Formula & Space group & System & Functional & Result \\
\hline
Co2MnO5(OH) & Pmn21 & (012) surface & r2SCAN+rVV10 & surface formation energy 1.6 J m⁻² \\
Co2Sc2Se5 & P3m1 & - & r2SCAN+rVV10 & ρ_calc 4.94 g cm⁻³; decomposition energy (negative if stable) 78 meV per atom; cohesion energy 4.70 eV per atom \\
O54Ti11V13 & P-1 & - & r2SCAN+U & B0 13 GPa \\
In5AlO4 & R-3m & - & DFT (r2SCAN) & ΔHf -1.4 eV per atom \\
α-silver vanadium trioxide & - & - & G0W0 with the Bethe-Salpeter equation (from r2SCAN) & calculated Eg^opt (G0W0+BSE) 2.75 eV; G0W0-BSE energy of the first direct exciton 2.76 eV; calculated excitonic binding energy entering the optical bandgap 0.52 eV \\
Al2Ge5Mg2Mn4Ni5O24 & P1 & - & DFT (r2SCAN) & maximum local magnetic moment 3.93 μB; magnetisation μ0M 0.00 T; FM stabilisation energy against the most favourable competing order -40.7 meV per magnetic atom \\
Co4Fe3Zn & P4/mbm & - & DFT (r2SCAN) & modulus of elasticity in shear 103 GPa; elastic modulus (E) 262 GPa \\
Ru3B4 & R-3m & - & DFT (r2SCAN) & modulus of elasticity in shear 201 GPa; elastic modulus (E) 499 GPa \\